{"formula": "solid Ga(tBu-dad)I2", "case": "molecular crystal, space group P21, 2 formula units per primitive cell", "xc": "PBE0-D4//rev-vdW-DF2", "remark": "the same calculation in rev-vdW-DF2 missed its lab check on differences between like compounds", "vibrationless sublimation energy Δ_subE at 0 K [kJ mol⁻¹]": 104.0, "molar enthalpy of sublimation at T = 298 K, taken as the electronic sublimation energy minus 2RT [kJ mol⁻¹]": 99.0, "D4 contribution to ΔE_sub (static) [kJ mol⁻¹]": 102.5}
{"formula": "B2 AuZn", "sg": "Pm-3m", "xc": "r2SCAN", "remark": "the lattice has imaginary phonons at 295 K in one or more functionals", "unit-cell parameter a [Å]": 3.1486, "measured": "a = 3.152 Å (CsCl type (B2))"}
{"formula": "gaseous Co(SiH3)(CO)4", "case": "name: tetracarbonyl(silyl)cobalt", "xc": "ωB97M-V//ωB97X-D3(BJ)", "rms radius of the added electron's orbital at the anion equilibrium geometry [Å]": 2.2}
{"formula": "model Ru native oxide: disordered RuO2 overlayer on Ru(0001), 3.8 OH per nm²", "case": "reaction O-H* + Ru(tmm)(CO)3 → O-Ru(CO)3(tmm·H)* (Ru(tmm)(CO)3 = tricarbonyl(trimethylenemethane)ruthenium) at a full inhibitor layer of bis(dimethylamino)dimethylsilane (bound by SiMe2(NMe2)2 + H* → SiC4H12N* + C2H7N; 1.9 per nm²), 1.57 nm² cell, gas at 10 Pa", "xc": "transition-state theory on r2SCAN+rVV10", "remark": "not checked against measurements; from a constrained structure, not a true saddle; one patch of a glass that a learned potential made; other bonds change too; the true top may be higher; with estimated vibrations", "common logarithm of the rate coefficient for the reverse process (per second) at 250 °C": 8.3}